Calculated properties

Q: What does GAM give for tetragonal La2Ni3P4 in P-4m2?
A: The density of states within about 0.4 eV of the Fermi level is 0.446 states/eV per atom.

Task: estimate the vdW-DF3-opt1 result for the (100) surface plane of tetragonal YTaGe in P4/nmm (8.0 Å thick film).
Answer: calculated band gap 0.0 eV

Q: What does DFT-r2SCAN give for tetragonal FeMnAl2 in P4/mmm?
A: The density of states within about 0.4 eV of the Fermi level is 0.565 states/eV per atom, the spin polarisation near the Fermi level is -35.78 % and the largest spin moment on one atom is 2.970 μB.

Task: estimate the SevenNet-l3i5 (machine-learned potential) result for La2RhPtP2 in P-6m2.
Answer: formation energy -1.3 eV per atom

Task: estimate the N12 result for Cd substituting for Zn in Cu2ZnSiSTe3 in Cm (1 in 4).
Answer: substitution energy 0.1 eV

Task: estimate the MACE-MPA-0 (machine-learned potential) result for Cu9Co2Sb in P-3m1 (remark: not the ground state).
Answer: shear modulus (Hill average) 42.22 GPa, Young's modulus (Hill average) 113.5 GPa, highest zone-centre vibration of the computed cell 242.5 cm⁻¹, energy of mixing from Cu3Sb and Cu3Co in the Pm-3m structure 46.86 meV/atom, Poisson's ratio (Hill average) 0.344 and longitudinal speed of sound in a polycrystal 4.493 km/s

Task: estimate the DFT-HSE06 result for monoclinic Ag2Al in Cm.
Answer: density of states within about 0.2 eV of the Fermi level 0.245 states/eV per atom

Q: What does rMS-RPBEl give for the (110) surface plane of orthorhombic MoPt in Pmma (8.1 Å thick film)?
A: The density of states within about 0.2 eV of the Fermi level is 0.887 states/eV per atom.

Task: estimate the DFT (LDA) result for B_{i} (q = 0) in cubic CaY6Se8 in Fm-3m (supercell size: 60 atoms) (remark: doubtful).
Answer: density of states within about 0.4 eV of the Fermi level 0.346 states/eV per atom

Q: What does DFT-PBEsol give for a neutral Ru vacancy in MgRuAs in P-62m (54-atom cell, from the pure elements)?
A: The formation energy is 0.9 eV.

Task: estimate the DFT-PBEsol result for Fe_{V} in wolframite-type indium vanadate (1 in every 4 substituted).
Answer: net spin moment of the cell 3 μB and largest spin moment on one atom 2.072 μB

Q: What does SevenNet-0+D3(BJ) (machine-learned potential) give for V_{Se} (q = 0) (site 5 of 7) in rhombohedral Zn8SSe7 in R3m (48-atom simulation cell, with respect to the elemental phases)?
A: The formation energy is 3.6 eV.

Task: estimate the DFT-HSE06 result for rhombohedral Lu6IrO12 in R-3.
Answer: shear modulus (Hill average) 71.62 GPa, Young's modulus (Hill average) 187.1 GPa, elastic constant C11 248.8 GPa, elastic constant C12 130.7 GPa, elastic constant C13 103.9 GPa and elastic constant C33 273.7 GPa

Q: What does r²SCAN+D3(BJ) give for monoclinic Sb4S2SeTe3 in Cm?
A: The mean spacing of the layers is 9.850 Å.

Q: What does DFT-PBEsol give for the (001) surface plane of tetragonal YGe in I41/amd (5.3 Å thick film) (remark: doubtful)?
A: The density of states within about 0.2 eV of the Fermi level is 0.820 states/eV per atom.

Task: estimate the DFT-r2SCAN result for orthorhombic RuPdGeSi in Pmn21.
Answer: formation energy -0.5 eV per atom

Q: What does DFT-PBEsol give for P_{As} in triclinic Ca2AlGeAs in P-1 (1 in every 6 substituted)?
A: The substitution energy is 0.0 eV.

Q: What does r²SCAN+rVV10 give for a two-dimensional structure of trigonal MnTe2 (manganese ditelluride) in P-3m1 (thickness 1 layer)?
A: The formation energy is -0.3 eV per atom.

Q: What does DFT-HSE06 give for the (110) surface plane of cubic YAg2Al in Fm-3m (7.1 Å thick film)?
A: The work function is 3.7 eV.

Q: What does DFT-r2SCAN give for V_{Cu} (q = 0) in orthorhombic Ag5CuSn2 in Fmm2 (32-atom simulation cell, with respect to the elemental phases)?
A: The formation energy is 0.1 eV.

Q: What does DFT-HSE06 give for Cd_{Mg} in tetragonal Mg2Sc2Ir4B in I4/mmm (1 in every 8 substituted)?
A: The substitution energy is 1.0 eV.

Task: estimate the HSE06+D3(BJ) result for As substituting for Te (4-fold site) in TaTe2Br2 in C2/m (1 in 16) (remark: doubtful: it includes the strain energy of another functional's geometry).
Answer: substitution energy 0.3 eV

Task: estimate the DFT-HSE06 result for the (311) surface of L12 PdCu3 in Pm-3m (5.5 Å film) (remark: doubtful).
Answer: density of states within about 0.2 eV of the Fermi level 0.225 states/eV per atom

Task: estimate the DFT (LDA) result for the (11-20) surface plane of hexagonal Ti2NSb in P63/mmc (8.0 Å thick film).
Answer: density of states within about 0.2 eV of the Fermi level 0.709 states/eV per atom

Q: What does HSEsol give for the (11-20) surface plane of rhombohedral FrOsF6 in R-3 (12.1 Å thick film)?
A: The ionization energy is 8.6 eV.

Task: estimate the DFT-HSE06 result for Ga_{Si} (site 3 of 3) in monoclinic GeSiCSn in Cm (with 8.33% gallium).
Answer: density of states within about 0.4 eV of the Fermi level 0.064 states/eV per atom

Q: What does DD-r²SCANH give for Sr_{La} in tetragonal lanthanum vanadate (1 in every 6 substituted)?
A: The calculated gap between filled and empty levels is 0.000 eV, the net spin moment of the cell is 1 μB and the largest spin moment on one atom is 0.173 μB.

Task: estimate the DFT-PBEsol result for hexagonal ScZnGe in P63/mmc.
Answer: density of states within about 0.4 eV of the Fermi level 0.246 states/eV per atom

Task: estimate the WC result for a (100)-oriented slab of LaRhPdSbAs (with a thickness of about 9 Å, orientation given in the ordered crystal's own axes).
Answer: work function 4.1 eV

Task: estimate the HSE12 result for Bi2OS2 in P4/nmm.
Answer: median energy of the optical transitions 4.010 eV

Q: What does DFT-r2SCAN give for Ga_{Be} in cubic Be3ZnTe4 in P-43m (1 in every 12 substituted)?
A: The substitution energy is 1.4 eV.

Q: What does PET-OMat-S (machine-learned potential) give for Na_{Ir} in Cu3Au-type NbIr3 (1 in every 24 substituted)?
A: The substitution energy is 3.2 eV.